Computed values

## HgMg3Se3Te (space group P3m1)
DFT-LDA results
calculated smallest direct gap: 0.252 eV

## ordered PbS0.25Se0.75 (space group Cmmm)
r2SCAN meta-GGA results
formation energy: -0.68 eV per atom

## CoPt5 (space group P4/mmm)
MACE-MPA-0 (machine-learned potential) results
bulk modulus: 256 GPa

## PuSbTe (space group P4/nmm)
r2SCAN meta-GGA results
magnetic moment: 1.63 μB per atom